Computed values

- hexagonal Ti2Cu3Al (#194), neutral vacant titanium site (VTi), pure-element reservoirs, 36-atom supercell: r²SCAN+D3(BJ)-ATM defect formation energy 2.88 eV
- cupric molybdate-III(100) slab, 4.6 Å thick layer: HSEsol (remark: not the ground state; doubtful: this k-mesh is coarse for a metal) ionization energy 6.16 eV
- Ba4AsSe2 (Cmcm), (110) surface, 8.7 Å film: r2SCAN meta-GGA ionization energy 2.02 eV
- ScHf2Zr3N6 (C2/m), (010) surface, 9.6 Å film: HSE06 hybrid DFT work function 2.66 eV
- tetragonal Y2Ni4SnGe3 (#115): vdW-DF-C09 density of states within about 0.4 eV of the Fermi level 0.581 states/eV per atom
- CaScCuS2Te (Cmcm), Sb substituting for Te, 1 in 6: WC theoretical gap between filled and empty levels 0.000 eV
- RbZnP (P63/mmc), (11-20) surface, 10.1 Å film: r²SCAN+D4 ionization energy 3.65 eV
- orthorhombic Sc3Ir2Cu(100) slab (#65), 6.8 Å thick layer: r2SCAN meta-GGA density of states within about 0.2 eV of the Fermi level 0.638 states/eV per atom
- cubic ScNbRuRh(110) slab (#216), 11.2 Å thick layer: HSE06 hybrid DFT theoretical band gap 0.00 eV
- orthorhombic BeCdSe2(010) slab (#26), 13.9 Å thick layer: DFT (PBEsol) electron affinity 3.73 eV
- monoclinic In2Ga3P5 (#5): HSE06 hybrid DFT theoretical widest gap near the Fermi level 2.120 eV, theoretical gap between filled and empty levels 2.120 eV; vs measured: Ga0.6In0.4P (alloy, F-43m): optical gap = 1.85 eV (continuous film 3-3.5 nm thick on GaP(111), made by In ion implantation and annealing, optical absorption edge extrapolation)
- orthorhombic MgHg2Te3(100) slab (#36), 6.9 Å thick layer: HSE06 hybrid DFT electron affinity 3.57 eV
- TiCoPtGa (R3m): r2SCAN meta-GGA (remark: doubtful: the average over energy may be far from the value at the Fermi level itself, and can even change the other way) density of states within about 0.4 eV of the Fermi level 0.227 states/eV per atom
- monoclinic HfTi11N16 (#6): r2SCAN meta-GGA mean electron mass 1.34 m_e
- Ti4GaSiC2 (P-6m2), neutral Ti-on-Ga antisite, 32-atom cell, from the pure elements: PET-OMat-S (machine-learned potential) defect formation energy 1.41 eV
- monoclinic Si5C3Sn2 (#8): rSCAN (remark: doubtful: it includes the strain energy of another functional's geometry) energy of formation 0.32 eV/atom
- Cu3InTiSe4 (P-43m): DFT (PBEsol) energy of formation -0.40 eV/atom
- orthorhombic Rh2B(010) slab (#62), 7.5 Å thick layer: r2SCAN meta-GGA work function 4.86 eV
- orthorhombic Ag7Al (#71): SOGGA density of states within about 0.4 eV of the Fermi level 0.276 states/eV per atom
- tetragonal Al2GeSe (#122), phosphorus substitutional on selenium (PSe), 1 of 10 replaced: MACE-MPA-0 (machine-learned potential) substitution energy 0.02 eV
- rhombohedral Ga3AlB3N7 (#160), oxygen substitutional on nitrogen (ON) (site 7 of 7), O doping level: 14.3%: r2SCAN meta-GGA net spin moment of the cell 1 μB, largest spin moment on one atom 0.122 μB
- monoclinic Pt3Si(110) slab, 13.6 Å thick layer: HSE06 hybrid DFT (remark: doubtful: it includes the strain energy of another functional's geometry) surface energy 1.58 J/m2
- zinc-blende InP (F-43m), (110) surface, 6.2 Å film: HSE06 hybrid DFT electron affinity 4.36 eV; vs measured: electron affinity = 4.38 eV (single crystal, (110) face, photoelectric threshold minus gap)
- hexagonal Pd5Zn (#189): PET-MAD-S 1.6 (machine-learned potential) elastic constant C44 31.24 GPa, Poisson's ratio (Hill average) 0.397, longitudinal speed of sound in a polycrystal 4.343 km/s, transverse speed of sound in a polycrystal 1.795 km/s, elastic Debye temperature 247.1 K
- Rh2AgZn3 (P4/mmm): DFT (PBEsol) volume 13.8 Å³/atom
- orthorhombic Zr2IrPtSi2(100) slab (#31), 3.9 Å thick layer: optB88-vdW (remark: doubtful: it includes the strain energy of another functional's geometry) surface energy 2.29 J/m2
- orthorhombic SrCu (#62), hafnium substitutional on strontium (HfSr) (7-fold site), 1 of 16 replaced: MACE-MPA-0 (machine-learned potential) substitution energy 1.40 eV
- orthorhombic Hf5Co2Pt (#69), copper substitutional on cobalt (CuCo), 1 of 8 replaced: r2SCAN meta-GGA substitution energy 0.36 eV
- cubic TiCoCuAl (#216), hafnium substitutional on titanium (HfTi), 1 of 8 replaced: r²SCAN+SOC density of states within about 0.4 eV of the Fermi level 0.712 states/eV per atom
- β-B3Si, sulfur substitutional on silicon (SSi) (site 2 of 2), 1 of 8 replaced: HSE06 hybrid DFT lattice constant a 8.588 Å, lattice constant b 12.38 Å, lattice constant c 6.141 Å, mean distance from the doped site to its 2 nearest neighbours 1.905 Å, change in volume per atom 0.838 %
- HfZrSn (P4/nmm): MACE-MPA-0 (machine-learned potential) energy of formation -0.40 eV/atom
- SrCa2Zn2, (100) thin film, about 9 Å thick, orientation given in the ordered crystal's axes, with barium in place of the outermost calcium: GAM work function 2.48 eV